Simulation summary

diamond-cubic Ge by PET-OMAD-S (machine-learned potential) => mean κ_lat (T = 300 K) 41.64 W m⁻¹ K⁻¹, isotopically pure lattice thermal conductivity κ_pure at 300 K, averaged over x, y and z 45.92 W m⁻¹ K⁻¹; vs measured: thermal conductivity 63 W/(m K) (300 K, lattice part)
Rb3LuBr6 in R-3 by r2SCAN => formation energy from the elements -2.17 eV atom⁻¹
MgAg2Al2 in C2/m, +2.4% biaxial strain in the (001) plane by r2SCAN (remark: without LO-TO splitting) => top zone-centre optical mode 309 cm^-1
ScTiRe4 in F-43m by r2SCAN => formation energy from the elements -0.28 eV atom⁻¹
Fr4Na4Te3Se in I4mm, +3% uniaxial strain along [110], other dimensions held by PBEsol => wavenumber of the lowest-lying optical phonon at the Brillouin zone centre (negative if imaginary) 25.48 cm^-1
Ag10PtAu in Fmmm, -1.5% biaxial strain in the (100) plane by r2SCAN => wavenumber of the lowest-lying optical phonon at the Brillouin zone centre (negative if imaginary) 45.89 cm^-1
Sc3GaO in P63/mmc by r2SCAN => crystal density 4.420 g cm⁻³, average distance from each atom to its closest neighbor 2.371 angstrom, lattice parameter a 6.126 angstrom, unit-cell parameter c 5.101 angstrom, shortest Ga nearest-neighbor distance 3.063 angstrom
La2LuAlS6 in R3 by MACE-MPA-0 (machine-learned potential) => bulk modulus K 61 GPa